We ran PET-OMat-S (machine-learned potential) on the point defect Ag_{Ni} (next to 4 Co, 4 Fe and 4 Ni) in MnFeCo2Ni4 in No. 99 (1 in every 16 substituted) and found that its substitution energy E_sub is 1.37 eV.

When the ordered Cd0.6Zn0.4Se0.4Te0.6(100) surface in No. 44 (8.7-Å-thick slab) is calculated with PBEsol, the ionization potential is 5.24 eV.

When the Fe2PtNi(11-20) surface in No. 166 (3.9-Å-thick slab) is calculated with PBEsol, the average distance from each atom to its closest neighbor is 2.408 Å, the film thickness (nucleus to nucleus) is 2.743 Å and the smallest interatomic separation is 2.218 Å.

When the Ca3InGa(001) surface in No. 63 (5.3-Å-thick slab) is calculated with r²SCAN, the average distance from each atom to its closest neighbor is 3.118 Å, the film thickness (nucleus to nucleus) is 2.875 Å and the smallest interatomic separation is 3.040 Å.

When the RuPt2Al4(0001) surface in No. 166 (13.7-Å-thick slab) is calculated with r²SCAN, the average distance from each atom to its closest neighbor is 2.546 Å, the film thickness (nucleus to nucleus) is 11.93 Å and the smallest interatomic separation is 2.510 Å.

When the point defect C_{Zn} in stannite-type Cu2ZnSnS4 (1 in every 4 substituted) is calculated with HSE06, the calculated energy gap between occupied and unoccupied states is 0.000 eV.

We ran LDA on S substituting for Cl (site 3 of 3) in a sheet of VNICl3 (16.7% S) (remark: doubtful) and found that its workfunction is 6.49 eV.

We ran r2SCAN+SOC on the InAuAs2(010) surface in No. 12 (3.7-Å-thick slab) (remark: doubtful: it includes the strain energy of another functional's geometry) and found that its surface energy γ is 0.51 J/m^2.

When the (010) surface of Hf3PTe3 in P21/m (3.8 Å film) is calculated with MVS, the workfunction is 4.28 eV.

When the (101) surface of Ti4CoBi2 in I4/mcm (4.4 Å film) is calculated with PBEsol, the surface energy γ is 1.57 J/m^2.

When NbWTe4 in No. 8 is calculated with r2SCAN+D3(BJ), the cell volume per atom is 26.0 Å³/atom.

When Ca3Cu2O4Br2 in No. 139 is calculated with LDA, the D(E) averaged from about 0.4 eV below to about 0.4 eV above E_F is 0.148 states/eV per atom.